First-principles data

Within r²SCAN, Hf0.5Zr0.5O2:Ba (3.12 cat%) in the monoclinic P21/c phase with compensating V_O on 1.56% of sites (in-plane lattice fixed to the polar phase's (111) plane at -1% biaxial strain, most stable orientation of this phase, one Zr16Hf15BaO63 special quasirandom structure) (remark: not checked against measurements; the monoclinic phase is strongly distorted) is found to have an energy difference from the polar Pca2_1 film, E − E_film(Pca2_1) of 23.1 meV per formula unit.

Within PBEsol, a single CuInP2S6-type layer of AgLaP2S6 (homogeneous polarization reversal with the lattice held fixed) (remark: not checked against measurements) is found to have a polarisation switching barrier of 190.22 meV per 10-atom cell.